First-principles data

| compound | case | functional | remark | result |
|---|---|---|---|---|
| one Ta atom on free-standing monolayer 1H-MoS2 with one S vacancy in the top face, under 2% biaxial tensile strain | in its adsorbed configuration, reached from the upper face | r2SCAN+rVV10 | - | Bader partial charge of tantalum 1.00 e; Hirshfeld moment on Ta 0.21 μB; net magnetic moment (spin) 1 μB; minimum Ta–S separation 2.54 Å; minimum Ta–Mo separation 2.55 Å |
| clean Ta(110) | surface Ta atom (bonded to 10 Ta, and to 2 O of the adsorbate; 0.1 Å above the adsorbate-free surface's top heavy atom) beside reacted O2 (split into 2 × O (on Ta)), adsorbed at an areal density of 0.81/nm² | r2SCAN on r2SCAN+rVV10 geometries | other products may be lower | ground-state partial charge on Ta from Bader analysis 0.78 e; net Bader charge of the core-ionized tantalum atom, core-hole charge included 0.11 e |